Computed values

Compound & Symmetry & System & Functional & Remark & Result \\
\hline
TaIrCo6 & P4/mmm & neutral cobalt vacancy (next to 8 Co and 4 Ir), 32-atom supercell & r²SCAN+rVV10 & - & DOS within ~0.4 eV of E_F 0.858 states/eV per atom; electron spin polarization in an energy window around E_F -50.29 %; net μ_spin per cell 35.09 μB; maximum atom-resolved spin moment 1.884 μB \\
HfZrTi2Se8 & - & nanosheet & r2SCAN & - & ionization potential 5.65 eV \\
Ni2InSn & Pmm2 & neutral tin vacancy (site 2 of 3), vs. pure elements, 24 atoms/cell & r2SCAN & - & defect formation enthalpy ΔH_f 2.54 eV \\
Ge4SeTe3 & Pm & neutral antisite selenium on the tellurium sublattice (site 1 of 2), vs. pure elements, 32 atoms/cell & r2SCAN & - & defect formation enthalpy ΔH_f -0.25 eV \\
Pb5S2Se3 & Immm & neutral Se vacancy (site 1 of 2), 30-atom cell, from the pure elements & LDA & doubtful: it includes the strain energy of another functional's geometry & defect formation enthalpy ΔH_f 2.54 eV \\
La2SnO5 & Pbam & - & r²SCAN+D3(BJ) & doubtful: it includes the strain energy of another functional's geometry & formation energy from the elements -3.12 eV/atom \\
SrCu3Ge2 & P63/mmc & nickel on the copper site (7-fold site), substituted fraction x = 1/18 & PBEsol & - & DOS within ~0.4 eV of E_F 0.391 states/eV per atom \\
SrRh4Si3 & P4/mmm & neutral strontium vacancy, 32-atom supercell & r²SCAN+rVV10+SOC & - & DOS within ~0.4 eV of E_F 0.350 states/eV per atom \\